Computed values

Formula	System	Functional	Remark	log10 of the reactive sticking coefficient at 300 °C, neglecting site blocking by the layer
HI* dissociation into H* and I* on CH2CHCH2-covered Ir(111) (CH2CHCH2 coverage 2.9 nm⁻²)	simulation cell of 1.03 nm² in the surface plane	harmonic transition-state theory on r2SCAN+rVV10//rev-vdW-DF2	the same calculation in rev-vdW-DF2 missed its lab check on clean surfaces' barriers; any barrier to entering the layer is left out; no saddle, as the path falls straight to the products	0.0
*CH3CH2I → *C2H5 + *I on CH2CHCH2*-precovered Ru(0001), 2.9 CH2CHCH2* nm⁻²	simulation cell of 1.02 nm² in the surface plane	harmonic transition-state theory on RPBE//rev-vdW-DF2	the program warned about an electronic state; any barrier to entering the layer is left out	-6.9